aqueous cleavage of the Si-O bond of Si(OSi(OH)3)F2-OSi(OH)3 (a cluster model of SiO2) by HF2⁻, 1 M etchant, 3 more waters treated explicitly, associative channel, distinct from the lowest-lying path found by ωB97M-V/C-PCM//B3LYP-D4 (remark: this method missed its lab check; rough, as a constrained structure stands in for a saddle) -> Gibbs energy of activation at 25 °C taken as the largest increase from the reactants or any preceding minimum 30.8 kJ mol⁻¹
(101) surface of α-cristobalite SiO2 with 4.9 Q³ silanols per nm², reaction O-SiH3* + MeOH → O-SiH2(OMe)* + H2 (co-reactant's ligand exchange; following O-H* + SiH3(NiPr2) → O-SiH3* + HNiPr2; the grafted Si is bonded to one O of the surface), simulation cell of area 1.63 nm² by HSE06-D3(BJ)//r2SCAN+rVV10 with a ωB97M-V cluster correction (remark: r2SCAN+rVV10 missed its lab check on barriers; a higher saddle may lie on the way) -> ΔE‡ relative to the adsorbed reactants 1.62 eV, E_TS relative to the separated reactants 0.87 eV, reverse energy barrier from the product state before desorption 2.19 eV
Mo(110)-(2×1)-O (θ = 1/2, 3-fold hollow sites), N atom (in C4H10N; bonded to 2 C, and to 2 Mo of the surface) of reacted Hf(NEt2)4 (split into C12H30HfN3 (on O) and C4H10N (on Mo)), adsorbate coverage of 0.55 per nm² by r2SCAN ΔSCF on r2SCAN+rVV10 geometries (remark: its lab check passed, but had no case like this; other products may be lower) -> N 1s core-level binding energy relative to E_F (calibrated against one experimental peak) 398.00 eV
C at the Σ3 (112)[1-10] symmetric tilt grain boundary (coherent twin) in bcc W, interstitial solute, 1.36×10¹⁴ atoms/cm² by r²SCAN -> closest C-W approach 2.04 Å, Bader charge q_B of the C impurity -1.73 e, change in grain boundary normal expansion with respect to the clean boundary 0.06 Å
amorphous ternary oxide containing indium and gallium in a mole ratio of 1 to 5, Ga atom (bonded to 4 O; 3.69 Å from the defect) at interstitial H (charge +1; as a hydroxyl; nearest metals Ga at 2.4 Å, Ga at 2.5 Å, In at 2.5 Å, Ga at 2.7 Å and Ga at 3.3 Å) by r²SCAN (remark: such values missed their lab check; a learned potential made the glass) -> C_Q(⁷¹Ga) 11.7 MHz, EFG tensor asymmetry 0.70
oxygen interstitial (O_i) in a-In-Ga-Zn-O with In:Ga:Zn = 10:1:1, site hosting a peroxo group at defect charge 0, each O bound to two In (2.17, 2.21 Å for one and 2.16, 2.24 Å for the other), Fermi level at the bottom of the conduction band, with respect to 1/2 O2 by r²SCAN (remark: a learned potential made the glass; not checked against measurements, and a related check on crystals missed; a single hole may be bound too weakly; one site in one model) -> defect formation energy E^f[X^q] for q = -1 0.59 eV
Hf0.75Zr0.25O2 (polar orthorhombic Pca2₁) doped with Mg on 6.25% of the cation sublattice and charge-balanced by vacancies on 3.12% of O sites, cell and ions relaxed to zero stress, single Hf23Zr7Mg2O62 SQS cell by HSE06 (remark: not checked against measurements) -> isotropic aggregate bulk modulus, (K_V + K_R)/2 207 GPa, modulus of rigidity (Hill average) 102 GPa
Al3Sc (scandium trialuminide) (Pm-3m), randomly distributed substitutional Ir on Al sites, concentration 4% on the aluminum sublattice, 2.9 per 100 sites overall by r2SCAN on PBEsol geometries -> approximate relative contribution of scandium to the PDOS at E_F 64 %, approximate relative contribution of aluminum to the PDOS at E_F 25 %, approximate relative contribution of iridium to the PDOS at E_F 11 %
InGaZnO4 (IGZO) (P2/m), pair made of Si on the Ga site and an In vacancy defect, cation-ordered model, 6-fold O-coordinated In site, mean neighbour distance 2.19 Å, spin moment 1 μB at charge -1 and 0 μB at charge -2 by HISS (remark: such values missed their lab check) -> reorganization energy in charge state -1, from the optimized geometry of charge state -2 1.29 eV, S (q = -1, from the q = -2 geometry) 41, effective vibrational energy ħΩ of the charge -1 state along the -1/-2 configuration coordinate 27 meV, reorganization energy in charge state -2, from the optimized geometry of charge state -1 1.40 eV, S (q = -2, from the q = -1 geometry) 39, effective vibrational energy ħΩ of the charge -2 state along the -1/-2 configuration coordinate 32 meV
In_As near the HfO2/In-terminated InAs(001) interface, 5.0 Å into the InAs from interface 2, the lower cation-terminated (001) face of InAs against HfO2, at a site bonded to 4 In by HSE06 (remark: one site in one model; this method missed its lab check) -> isotropic part of the 115In hyperfine tensor at the atom with the largest spin, charge state -1 -114.5 MHz
diamond cubic Si (Fd-3m), Se on Si's site next to Zn on Si's site, charge +1, spin 1/2, about Cs symmetry, nucleus: Si with 1 Zn at 2.33 Å and 3 Si at 2.33 to 2.34 Å, 4.0 Å from the atom with the most spin by r2SCAN on HSE06 geometries (remark: probably depends on the cell's size) -> integrated spin magnetization in the atom's Voronoi volume 0.006 electrons
solid Ca(C9H10BN6)2 (C9H10BN6 has SMILES c1cnn([BH-](n2cccn2)n2cccn2)c1), molecular crystal, sp. gr. P21/c, Z(primitive) = 4, assumed isotypic with the Sr analogue by rev-vdW-DF2 (remark: this method missed its lab check on differences between like compounds; this functional's sublimation energies depend on the pseudopotentials) -> sublimation enthalpy ΔH_sub at 298 K 151.1 kJ mol⁻¹